| compound | case | theory | remark | result |
|---|---|---|---|---|
| germanium impurity at the CSL Σ3 (112)[1-10] symmetric tilt boundary in face-centred cubic iridium | 0.72 nm² per solute atom | r²SCAN | not checked against measurements | ΔE_seg,FS from substitutional bulk Ir, minimum-energy site on either fracture surface, negative if bound -2.58 eV |
| Co at the coincidence boundary between Ir (111) and hexagonal wurtzite AlN (000-1) terminated by N | Γ = 1/0.77 atoms/nm², 4:3 interface supercell, twisted by 30°, AlN lattice strained 1% and 1% | r²SCAN | not checked against measurements; an idealized interface, with no sites tried inside the AlN; the fracture surfaces are metastable | surface segregation energy E_seg^surf relative to substitution in bulk Ir, solute on the Ir fracture surface (negative if bound) -1.81 eV |
| Ru at the coincidence interface of Ir(111) with Ti(0001) | one solute atom per 1.02 nm², matched at 16:13 surface cells, rotated by 13.9°, Ti strained by 2.7% and 2.7% | r²SCAN | not checked against measurements; an idealized interface, with no sites tried inside the Ti; the interface's composition is only metastable; a lower structure may exist; the conductor would break within itself first | surface segregation energy of the solute at the Ti fracture surface relative to a substitutional site in bulk Ir (negative = favorable) 0.11 eV |